Calculated properties

Task: estimate the DFT (r2SCAN) result for CsClO4 (Pnma).
Answer: Pugh's ductility index (B/G) 3.03, longitudinal sound velocity 2.57 km/s, transverse sound velocity 1.23 km/s, average elastic wave velocity v_m 1.38 km/s, T_D 153 K and κ_L,min 0.39 W/mK

Q: What does DFT (r2SCAN) give for Cs2ScTe3O12 (R-3m)?
A: The NN Te–O separation is 1.86 Å, the NN Sc–O separation is 2.08 Å and the NN Cs–O separation is 3.16 Å.

Q: What does hybrid DFT (HSE06) give for PuHI (P4/nmm)?
A: The theoretical minimum direct band gap is 0.72 eV.

Task: estimate the r2SCAN+rVV10 shifted to the HSE06 gap result for PbMgBr4 (P2/m).
Answer: refractive index at 589 nm for light polarized at 13° to a 2.05, refractive index at 589 nm for light polarized along b 2.11 and refractive index n for 589 nm light polarised at 11° to the c axis 2.20